First-principles data

Cu4Al2InBS8 in C2, monoclinic, (001) plane strained biaxially by -0.5% | DFT (r2SCAN) | a-axis lattice constant 7.385 angstrom | cell parameter along the b axis 10.29 angstrom | c-axis lattice parameter 7.484 angstrom | crystallographic density Dx 4.031 g cm⁻³ | average distance from each atom to its closest neighbor 2.179 angstrom | shortest Cu–X distance (X in the first shell) 2.264 angstrom
Li2TlICl2 in I-42m, tetragonal | hybrid DFT (HSE06) | mean atomic volume 27.4 Å³/atom
Ru2CuAl2Ga in I4/mmm, tetragonal, same cell size and shape as Fe2CuAl2Ga | DFT-PBEsol | density of states N(E) averaged over approximately EF ± 0.4 eV 0.418 states/eV per atom
H4Pb2CuO4I2 in P4mm, tetragonal | SevenNet-l3i5 (machine-learned potential) | bulk modulus B0 25 GPa
Mg2Hg2SSe3 in R3m, rhombohedral, uniaxially strained by -1.5% along [1-100] | DFT (r2SCAN) | E_strain 0.842 meV/atom | uniaxial stress (tension positive) -0.640 GPa
Hf2Co6C in Fm-3m, cubic, NSP calculation | DFT (LDA) | density of states N(E) averaged over approximately EF ± 0.2 eV 0.966 states/eV per atom
Y2Co5P2 in P4/mmm, tetragonal | hybrid DFT (HSE06) (remark: doubtful: it relaxed to a cell whose proportions differ from the given one's by over 8%) | net spin moment 0.70 μB per atom
TaRuNi4 in F-43m, cubic | LAK | net spin moment 0.43 μB per atom